Simulation summary

Crystal & Symmetry & System & Theory & Result \\
\hline
Sn$_3$Ge$_5$S$_4$Se$_4$ & - & two-dimensional structure, strained +3% along both in-plane axes & LDA+SOC & theoretical band gap 0.93 eV \\
Ag2CoMnO4 & I-4m2 & - & PW91 & density of states within about 0.2 eV of the Fermi level 0.791 states/eV per atom; spin polarisation near the Fermi level -33.89 %; largest spin moment on one atom 3.823 μB \\